Computed values

interstitial F at the coincidence interface of Si-terminated CoSi2(111) with N-terminated wurtzite AlN(000-1), solute coverage 1 atom per 1.10 nm², 9:13 coincidence cell, 13.9° rotation, AlN strained 0.7% and 0.7% / DFT (r2SCAN) (remark: not checked against measurements; an idealized interface, with no sites tried inside the AlN; a lower, rearranged form isn't counted; a lower, rearranged form on a fracture surface isn't counted; the conductor would break within itself first) / free-surface segregation energy from its most stable form, which pushes one Co off its site into an interstice, in bulk CoSi2 (negative if bound) (solute on the CoSi2 fracture surface) -3.21 eV